Computed values

When gaseous Al(EtCp)Me2⁻ (doublet, rearranged, anion of: (ethylcyclopentadienyl)dimethylaluminium) is calculated with ωB97X-D3(BJ) (remark: the ion is at best metastable), the ZPVE is 5.714 eV.
We ran DFT (r2SCAN) on a Zn atom (bonded to 4 O; 3.85 Å from the defect) at an O vacancy (charge +2; the missing O was bonded to 1 In and 2 Zn; nearest metals Zn at 2.6 Å, Zn at 2.7 Å, In at 3.1 Å, Zn at 3.5 Å and Ga at 3.6 Å) in amorphous InGaZnO4 (cooled at 270 K/ps) (remark: not checked against measurements; a learned potential made the glass; includes a lasting rearrangement of the glass; without the cell's charged background, about 0.2 eV higher per unit of positive charge; with the core hole its sign may differ) and found that its initial-state Zn 1s core-level shift (CLS) from the mean Zn binding energy in the defect-free film is -0.22 eV and its initial-state chemical shift of the Zn 1s XPS binding energy from the same atom's defect-free value is 0.00 eV.
We ran PBEsol (partly with r2SCAN force constants) + T-matrix and Boltzmann transport on interstitial Fe (Fe<sub>i</sub>) in monoclinic gallium oxide (charge +1, 3 unpaired electrons, no free-carrier scattering, 1e20 defects/cm³) (remark: the same calculation in r2SCAN missed its lab check on dopants that give free carriers; the defect's scattering is probably a little low; leaves out scattering by the defect's spin or reorientation; the longest shear waves are probably too slow; rough, as an atom is too loosely held to be harmonic) and found that its mean defect scattering rate of 1 THz phonons is 9.5 ns⁻¹.
We ran HSE06 on r2SCAN geometries on an H atom (of a hydroxyl; nearest O at 0.969 and 2.16 Å; its O has Ga at 2.07 Å (which has 5 O), In at 2.27 Å (5 O), In at 2.35 Å (6 O)) at interstitial H (charge -1; as a hydroxyl; nearest metals Ga at 2.4 Å, In at 2.6 Å, In at 2.7 Å, In at 3.2 Å and In at 3.2 Å) in amorphous In-Ga-Zn oxide (In:Ga:Zn = 2:2:1) (remark: such values missed their lab check, which had only other elements; a learned potential made the glass; metals trap two of the electrons, and in HSE06 such forms are almost never as stable as charge +1; includes a lasting rearrangement of the glass) and found that its ²H quadrupole coupling C_Q (eQV_zz/h) is 0.292 MHz and its quadrupolar asymmetry parameter η<sub>Q</sub> is 0.04.
When Si on P's site in zinc-blende AlP (F-43m) is calculated with DD-RSH-CAM (remark: this method missed its lab check), the max. stable charge state q is 1 e and the minimum stable charge q<sub>min</sub> is -1 e.
When a layer of PF<sub>3</sub> adsorbed on the nickel/silicon-terminated (010) face of NiSi (indexed with b < a < c) (1.16 nm² cell) is calculated with rev-vdW-DF2 (remark: not checked against measurements; the surface itself rearranges; at best metastable in rev-vdW-DF2; a forced packing, past saturation), the average binding energy per adsorbate at 6.9 per nm², with negative meaning bound is -0.35 eV.
When gaseous Ga(vinyl)2 (name: divinylgallium) is calculated with CCSD(T)//ωB97X-D3(BJ) (remark: not checked against measurements), the VIE is 7.19 eV, the adiabatic ionisation energy is 6.08 eV, the electron affinity (vertical) is 0.83 eV, the EA (adiabatic) is 1.34 eV and the vertical detachment energy (VDE) of the anion is 1.74 eV.
When Ca<sub>6</sub>Ag<sub>16</sub>N (calcium silver nitride) (Im-3m) (r2SCAN structure) is calculated with HSE06 + Boltzmann transport with a constant relaxation time (remark: the same calculation in r2SCAN missed its lab check on Hall coefficients for a constant mean free path; the mean Hall coefficient's sign depends on the scattering that is assumed), the ordinary Hall coefficient R<sub>0</sub> in the weak-field limit at 295 K (negative for electron-like carriers) is 1.20 ×10⁻¹⁰ m³/C.
When one CH4 molecule in amorphous SiCN:H with a hydrogen content of 21 at.% (simulation cell Si<sub>46</sub>N<sub>32</sub>C<sub>26</sub>H<sub>28</sub>) is calculated with rev-vdW-DF2 on r2SCAN+rVV10 geometries (remark: not checked against measurements; the glass is a bond-switching model; for the intact gas, which may also react with the glass; in some cells counted from a lower form of the glass), the diffusion energy barrier ΔE<sub>diff</sub> (top of the easiest pathway through the glass, with the lowest-energy site as zero), median value for 5 cells is 2.95 eV.
We ran HSE06 on r2SCAN geometries on InAs:S (F-43m, N_S = 6.6×10²⁰ cm⁻³, 3.7% of As sites) (periodic array of neutral dopants, at the undoped r2SCAN+rVV10 lattice, no spin-orbit coupling) (remark: not checked against measurements) and found that its ratio of doped to pristine band group velocity at the Fermi level, with supercell folding corrected for is 0.98, its unfolded-band spectral weight at k<sub>F</sub> is 90 %, its S character of the band at the Fermi surface is 2.8 % and its pre-doping band weight on the replaced atom at E<sub>F</sub> is 1.5 %.
When the reaction cyclo[C(CH2CH3)(SiI)CHCHCHCH]* → cyclo[C(CH2CH3)(Si)CHCHCHCH]* + I* on Ru/Si-terminated CsCl-type RuSi(110) is calculated with rev-vdW-DF2 (remark: this method missed its lab check; close to its periodic image, so may depend on the cell's size; DFT didn't follow the whole path), the E<sub>TS</sub> − E<sub>IS</sub>, with the adsorbed reactant as initial state is 0.19 eV.
When the gas-phase dissociative ionization e⁻ + Sn(OH)(dmap) → Sn(dmap)⁺ + OH + 2 e⁻ (dmap: 1-dimethylamino-2-propoxo) is calculated with PBE0-D3(BJ)//ωB97X-D3(BJ) (remark: not checked against measurements), the thermochemical threshold at 0 K is 9.37 eV.
When the reaction Ge-S + HF → Ge-F + H-S of one molecule with one Ge-S bond in a-GeS<sub>2</sub> (mean over 3 typical bonds) is calculated with PBE0-D3(BJ) on r2SCAN+rVV10 geometries (remark: the same calculation in r2SCAN+rVV10 missed its lab check on reaction energies; a learned potential made the glass), the overall reaction energy from the free gas molecule and guest-free glass to the product (negative if downhill) is 0.11 eV.
We ran r2SCAN on r2SCAN+rVV10 geometries on a surface O atom (bonded to 2 Al, and to Al of the adsorbate; accepting an H bond from O; level with the adsorbate-free surface's top heavy atom; one of 2 alike) beside the adsorbed product of the step O-H* + O-AlMe2* → (O)2AlMe* + CH4 (earlier: AlMe3 monomer binds at O-H and loses Me as CH4) on hydroxylated α-Al<sub>2</sub>O<sub>3</sub>(0001) surface with 15.3 bridging OH groups per nm² (coverage 0.73 per nm²) (remark: the product may have lower forms) and found that its Bader atomic charge q(O) in the electronic ground state is -1.65 e, its Bader charge on core-ionised O, counting the hole's positive charge is -0.93 e and its range of initial-state O 1s core-level shifts among like atoms (max − min) is 0.07 eV.
We ran TASK on r2SCAN geometries on ZnO (P63mc) with Al on 2.78% of the Zn sites (1.2×10²¹ cm⁻³) (periodic array of neutral dopants, at the undoped r2SCAN lattice, no spin-orbit coupling) (remark: the same calculation in HSE06 missed its lab check) and found that its Fermi level with the valence band maximum set to zero is 3.155 eV, its optical band gap widening is 1.228 eV, its electron optical mass is 0.462 m_0 and its unscreened Drude plasma energy is 1.87 eV.
We ran RPBE on rescaled r2SCAN geometries on HfN (Fm-3m) and found that its ΔH<sub>f</sub> is -1.49 eV atom⁻¹. As measured, it has a formation enthalpy of -371 kJ/mol.
We ran ωB97X-D3(BJ) on gaseous ZrCl(OEt)⁻ (doublet, anion of: chloro(ethoxo)zirconium) and found that its q<sub>Hirshfeld</sub>(Zr) is -0.21 e, its q<sub>Hirshfeld</sub>(Cl) is -0.41 e, its q<sub>Hirshfeld</sub>(OEt) is -0.38 e, its Hirshfeld spin density on Zr is 1.00, its Hirshfeld spin density on Cl is 0.01 and its spin population on the ethoxido ligand from Hirshfeld analysis is 0.00.
When the (210) face of titanium monosilicide (TiSi) (Pnma) (outer planes as cut: Ti2/Si2/Si2/Ti2 at depths of 0.0/0.1/1.8/1.9 Å, axes: 6.5 × 3.6 × 5.0 Å) is calculated with optB88-vdW//rev-vdW-DF2 (remark: not checked against measurements), the WF is 4.08 eV.
When Au on Y's site in cubic Y2O3 (Ia-3) (on the 24d site with 6 O neighbours at a mean 2.28 Å) is calculated with DFT (r2SCAN) (remark: this charge state isn't settled), the nearest-neighbour Au–O distance, charge state +3 is 2.01 Å and the Au off-site displacement, q = +3 is 0.80 Å.
When a Sn dopant on a Ti site (Sn<sub>Ti</sub>) in titanium nitride (TiN) is calculated with DFT (PBEsol) (remark: not checked against measurements), the formation energy relative to the unstrained crystal at -1.5% hydrostatic volume strain is 199 meV, the formation energy relative to the unstrained crystal at +1.5% hydrostatic volume strain is -195 meV, the change in defect formation energy at -2% biaxial strain in the (001) plane is 421 meV, the change in defect formation energy at +2% biaxial strain in the (001) plane is -420 meV, the ΔE<sub>f</sub> at -1% strain under uniaxial stress along [100] is 87 meV and the ΔE<sub>f</sub> at +1% strain under uniaxial stress along [100] is -88 meV.
We ran PBE0-D3(BJ) on the gas-phase reaction AuCl(OH2) → AuCl + H2O (remark: this method missed its lab check) and found that its bond dissociation enthalpy, ΔH_298 is 110.0 kJ mol⁻¹ and its ΔrS(298 K, 1 bar) is 129 J/(mol K).
We ran optB88-vdW//rev-vdW-DF2 on Co(CH<sub>2</sub>CHCH<sub>2</sub>)(CO)<sub>3</sub> on the mixed aluminum/cobalt-terminated CoAl (110) surface (remark: the same calculation in rev-vdW-DF2 missed its lab check) and found that its adsorbate binding energy (negative = attractive) is -0.54 eV and its formation energy taking Co(s), CH<sub>4</sub>(g), H<sub>2</sub>O(g) and H<sub>2</sub>(g) as the reference states is 8.20 eV.
We ran DFT (r2SCAN) on Al impurity at the (11-22) symmetric tilt boundary with [1-100] tilt axis in hexagonal close-packed Ru (substituting on the most compressed Ru site, one solute atom per 0.95 nm²) (remark: this method missed its lab check) and found that its E<sub>seg</sub> vs. substitutional solute in bulk Ru (E<sub>seg</sub> < 0: segregation favored) is -0.12 eV.
When the (10-10) 180° domain wall in wurtzite Al<sub>0.167</sub>Ga<sub>0.833</sub>N (the zigzag inversion boundary IDB*, one random arrangement of 216 sites) is calculated with r2SCAN+rVV10, the d<sub>mean</sub>(Ga) inside a domain is 1.943 Å, the d<sub>mean</sub>(Al) inside a domain is 1.893 Å, the mean bond length d<sub>av</sub> of Ga in the domain-wall layer is 1.938 Å and the mean bond length d<sub>av</sub> of Al in the domain-wall layer is 1.887 Å.
When Mn on Si's site in β-Si3N4 (P63/m) (charge -2, spin 5/2, about Cs symmetry, nucleus: Mn with 4 N at 1.97 to 1.99 Å, part of the defect and with the most spin) is calculated with DD-PBE0 on HSE06 geometries, the Voronoi atomic spin population ρ is 4.469 electrons.
When the reaction O-AlCl2* + OH → O-AlCl(OH)* + Cl (ligand's substitution by a radical; following O-H* + AlCl3 → O-AlCl2* + HCl; the grafted Al is bonded to one O and one OH of the surface) on α-cristobalite SiO2(101) with 4.9 single silanols per nm² (1.63 nm² cell) is calculated with HSE06-D3(BJ)//r2SCAN+rVV10 (remark: not checked against measurements; an electron probably moves on adsorption; the surface has already gained unpaired spins), the intrinsic activation energy (adsorbed state to transition state) is 0.28 eV and the overall barrier for reaction and desorption, taken as the largest uphill energy difference from any earlier to any later state is 0.44 eV.
When the model's 4 Al atoms bonded to five O and one N in the amorphous Al2O3 in a stack of amorphous Al<sub>2</sub>O<sub>3</sub> sandwiched between TiN(001) electrodes with 5.2 additional O atoms/nm² is calculated with PBEsol on r2SCAN geometries (remark: atoms' shifts narrowly missed their lab check; one small model of the interface; the stack has a lower, rebuilt form; the shift's zero is unsure by a few tenths of an eV; the frozen core made Al's shifts 12% off in test molecules), the average initial-state Al 2p binding energy minus the mean value in the amorphous Al<sub>2</sub>O<sub>3</sub> layer 3–5.5 Å from the metal is 0.29 eV, the lowest aluminum 2p core-level binding-energy shift (initial state) from the average over the amorphous Al<sub>2</sub>O<sub>3</sub> region 3 to 5.5 Å from the metal is 0.10 eV and the upper end of the range of initial-state Al 2p XPS shifts relative to the mean line 3 to 5.5 Å away from the metal in amorphous Al<sub>2</sub>O<sub>3</sub> is 0.47 eV.
We ran PBEsol ΔSCF on r2SCAN+rVV10 geometries on a surface Hf atom (bonded to 6 O, and to N of the adsorbate; 1.8 Å below the adsorbate-free surface's top heavy atom; one of 2 alike) beside the adsorbed product of the step O-H* + HfCp(NMe2)3 → O-Hf(NMe2)3* + CpH on hydroxylated monoclinic HfO2(-111), with 2.3 terminal OH and 2.3 bridging OH per nm² (coverage 0.76 per nm²) (remark: its lab check passed, but had no case like this; the product may have lower forms; less sure for a transition metal in a compound) and found that its Hf 4f7/2 binding energy shift relative to the substrate peak is -0.05 eV.
When the I2 stacking fault on (0001) in AlN (P63mc) (with 2×10²⁰ free electrons per cm³) is calculated with LDA on r2SCAN geometries (remark: not checked against measurements), the planar fault energy is 118 mJ/m².
When single Sn atom on freestanding pristine monolayer 1T-PtSe<sub>2</sub> is calculated with RPBE on r2SCAN+rVV10 geometries (remark: the same calculation in r2SCAN+rVV10 missed its lab check; may not be converged), the binding energy at the global-minimum site with respect to the free atom, positive if bound is 1.47 eV and the transition-state energy for penetration relative to the free atom is 0.57 eV.
When gaseous RhBr2⁻ (triplet, anion of: rhodium dibromide) is calculated with ωB97X-D3(BJ), the harmonic frequency ω_1 (of 4 modes, lowest first) is 55 cm⁻¹, the harmonic frequency ω_2 (of 4 modes, lowest first) is 55 cm⁻¹, the harmonic frequency ω_3 (of 4 modes, lowest first) is 174 cm⁻¹ and the harmonic frequency ω_4 (of 4 modes, lowest first) is 265 cm⁻¹.
When the reaction Ni* + CH3OH(g) → Ni(OCH3)* + H* (on O) at a top Ni atom (originally bonded to 5 O) on clean (100) surface of NiO (1.38 nm² cell) is calculated with ωB97M-V//r2SCAN+rVV10 (remark: not checked against measurements), the ligand-uptake reaction energy is 0.45 eV.